DFT results

compound; space group; method; remark; mixing energy relative to Na3TeF and Li3TeF in the Pm-3m structure [meV/atom]
Na2LiTeF; P4/mmm; RPA@r²SCAN; doubtful: it includes the strain energy of another functional's geometry; 45.10